crystal; symmetry; case; observed; method; remark; result
orthorhombic Fe2Ni; Immm, #71; -; -; DFT-PBEsol; -; "electronic density of states near the Fermi level (within about 0.2 eV) 0.829 states/eV per atom; average Fermi velocity 3.104 10⁵ m/s; DOS spin polarization near E_F -47.41 %; highest spin magnetic moment among all atomic sites 2.522 μ_B"
triclinic SnTiSiO6; P1, #1; -; -; DFT-PBE; -; m_e* 1.30 m_0
monoclinic Y2ScInGa2N6; Cm, #8; -; -; DFT-r2SCAN; -; "mean interatomic distance between scandium and its 6 nearest neighbouring atoms 2.293 Å; mean interatomic distance between yttrium and its 6 nearest neighbouring atoms 2.363 Å"
PtCuSn2; P-3m1; (10-10) surface, 3.5 Å film; -; DFT (LDA); -; "average nearest-neighbor distance ⟨d_NN⟩ 2.579 Å; slab thickness between the outermost nuclei 1.873 Å; separation of the closest pair of atoms 2.577 Å"
BaSrCa4F12; C2/m; -; -; DFT-HSE06; -; calculated bandgap 8.87 eV
trigonal SnSiGe2; P3m1, #156; point defect Al_Sn (next to 4 Ge), 1 in 8; -; DFT-PBE; -; substitution energy -0.09 eV
WMoN2; P63/mmc; -; -; DFT-PBE; doubtful: it includes the strain energy of another functional's geometry; heat of formation -0.34 eV atom⁻¹
CdSb; Pbca; (001) surface, 8.7 Å film; bulk CdSb (orthorhombic, Pbca): band gap 0.48 eV; DFT (LDA); -; calculated bandgap 0.65 eV
monoclinic Ga3Al2AsSb4; Cm, #8; (010)-oriented surface, 8.6 Å film; -; rev-vdW-DF2; -; IP 4.73 eV
tetragonal WGeSi; P4/mmm, #123; -; -; DFT-PBEsol; -; bulk modulus B_0 212 GPa
rock-salt TiN; Fm-3m; (110) surface, 7.5 Å film; -; WC; doubtful: it includes the strain energy of another functional's geometry; surface energy per unit area 3.10 J m⁻²
Ti2Ga; -; (10-10)-cut slab, about 8 Å thick, with Tl for the outermost Ga; -; DFT-PBEsol; -; E_vac − E_F 4.14 eV
FeCr2O4; Fd-3m; neutral Cr vacancy, 28-atom cell; -; DFT-PBEsol; -; "mean radial displacement of the defect's first coordination shell (positive outward) 0.193 Å; displacement d_max of the most displaced host atom 0.245 Å"
tetragonal HfZr2N3; I4/mmm, #139; -; -; PET-OMAD-S (machine-learned potential); -; heat of formation -1.97 eV atom⁻¹
In6As5N; P31m; Sn substituting for In (site 2 of 3), 1 in 18; -; DFT (LDA); -; calculated HOMO-LUMO gap 0.000 eV
L10 PdAu; P4/mmm, #123; (110)-oriented surface, 10.0 Å film; -; CHGNet 0.3.0 (machine-learned potential); -; surface energy per unit area 0.77 J m⁻²
InGaZnO4; R3m; Pb substituting for Ga, 1 in 4; -; DFT-PBEsol; -; "cell length a 3.377 Å; c-axis length 26.12 Å; avg. dopant–NN distance (5 neighbors) 2.167 Å; change in average atomic volume 4.902 %"
MnP-type PtSi; -; (010)-oriented surface, 7.2 Å film; PtSi (Pnma): work function 5.4 eV (300 K); r²SCAN+rVV10; -; E_vac − E_F 5.00 eV
CeSn3; -; (111) film, about 8 Å thick, with Y for the outermost Ce; -; DFT-r2SCAN; -; net magnetization 0.10 μB per atom
monoclinic NiFe; C2, #5; -; Fe0.5Ni0.5 (alloy, Fm-3m): ordered moment 2.6 μB (for Fe, neutron diffraction and magnetometry); optB86b-vdW; -; "electronic density of states near the Fermi level (within about 0.4 eV) 1.052 states/eV per atom; DOS spin polarization near E_F -40.85 %; highest spin magnetic moment among all atomic sites 2.542 μ_B"
ZrSnSi2O8; Cm; -; -; DFT-PBE; -; "density 2.382 g/cm3; average nearest-neighbor distance ⟨d_NN⟩ 1.708 Å; cell length a 13.53 Å; unit-cell edge length b 5.824 Å; c-axis length 9.465 Å; conventional unit-cell parameter β 132.5 degrees"
LiAlF4; -; (110)-cut slab, about 9 Å thick, with Br for the outermost F; -; HSE06@PBE; -; calculated smallest valence-to-conduction band gap at the same k-point 5.868 eV
hexagonal InGaO3; P6_3/mmc, #194; neutral point defect Vac_In, 30-atom cell; undoped InGaO3 (β-Ga2O3 type, C2/m): band gap 3.3 eV (approximate); DFT-PBEsol; -; "calculated widest DOS gap near the Fermi level E_F 1.599 eV; calculated HOMO-LUMO gap 0.000 eV"
ZrNiGe2; Pmn21; (100) surface, 5.9 Å film; -; DFT (LDA); -; E_vac − E_F 4.36 eV